Formula & Symmetry & Theory & Formation energy from the elements [eV per atom] \\
\hline
Al8C3Si3 & Cm & GGA-PBEsol & 0.11 \\
MnBN2 & P-6m2 & rVV10 & -0.04 \\
VMoO5 & I4mm & r²SCAN & -2.17 \\
bismuth antimonide & R3m, #160 & AM05 & -0.01 \\